When YHSe [P-6m2] is calculated with r²SCAN+rVV10, the volume is 16.5 Å³ per atom.